Computed values

Within r2SCAN meta-GGA, germanium(IV) oxide (GeO2) in Cm, #8 (remark: without LO-TO splitting) is found to have a highest optical phonon frequency at Γ of 904 cm-1. When GeO2 (rutile, P42/mnm) is measured, the highest zone-centre phonon is 870 cm⁻¹ (single crystal, B2g, Raman).
HfGa3YCa2Si2O14 in C2, #5 was studied in HSE06 hybrid DFT (remark: without LO-TO splitting), where its highest optical phonon frequency at Γ equals 997 cm-1.
Within r2SCAN meta-GGA, barium aluminum niobate (Ba2AlNbO6) in Fm-3m, #225 (remark: without LO-TO splitting) is found to have a highest optical phonon frequency at Γ of 761 cm-1.
Within r2SCAN meta-GGA, half-Heusler RuZrTe (remark: without LO-TO splitting) is found to have a highest optical phonon frequency at Γ of 210 cm-1.
Within r2SCAN meta-GGA, HfMgGd2O6 in Ibca, #73 (remark: without LO-TO splitting) is found to have a highest optical phonon frequency at Γ of 664 cm-1.
Within r2SCANh, tristrontium tungstate (Sr3WO6) in R-3, #148 (remark: without LO-TO splitting) is found to have a highest optical phonon frequency at Γ of 802 cm-1.
Within r2SCAN meta-GGA, Sc2Ba3Te2O12 in Pn-3m, #224 (remark: without LO-TO splitting) is found to have a highest optical phonon frequency at Γ of 766 cm-1.
Within r2SCAN meta-GGA, Sc2HfO5 in P-1 (remark: without LO-TO splitting) is found to have a highest optical phonon frequency at Γ of 715 cm-1.
Hf3AlLaSr5Ge2O18 in C2, #5 was studied in r2SCAN meta-GGA (remark: without LO-TO splitting), where its highest optical phonon frequency at Γ equals 827 cm-1.
pyrochlore lutetium digermanate was studied in r2SCAN meta-GGA (remark: without LO-TO splitting), where its highest optical phonon frequency at Γ equals 783 cm-1.
SnCd4Mg10Te16 in Imm2, #44 was studied in r2SCAN+rVV10 (remark: without LO-TO splitting), where its highest optical phonon frequency at Γ equals 292 cm-1.
BaVO6As in P21/c, #14 was studied in r2SCAN meta-GGA (remark: without LO-TO splitting), where its highest optical phonon frequency at Γ equals 973 cm-1.
Ra3As2O8 in P-3m1, #164 was studied in r2SCAN meta-GGA (remark: without LO-TO splitting), where its highest optical phonon frequency at Γ equals 844 cm-1.
V6Mg4Ca5O24 in I4122, #98 was studied in HSE06 hybrid DFT (remark: without LO-TO splitting), where its highest optical phonon frequency at Γ equals 971 cm-1.
AlGaO3 in R32, #155 was studied in HSE06 hybrid DFT (remark: without LO-TO splitting), where its highest optical phonon frequency at Γ equals 732 cm-1.
Within HSE06 hybrid DFT, MgY2GeO6 in P21/c, #14 (remark: without LO-TO splitting) is found to have a highest optical phonon frequency at Γ of 699 cm-1.